DFT results

| crystal | space group | method | (ρλ)_max (worst axis) [10⁻¹⁶ Ω m²] | plasma frequency anisotropy ωp,max/ωp,mid |
|---|---|---|---|---|
| beta-Bi2Rh | - | r2SCAN+D4 | 93.0 | 1.32 |
| orthorhombic Bi3Ir | Pnma, #62 | r2SCAN+D4 | 39.1 | 1.41 |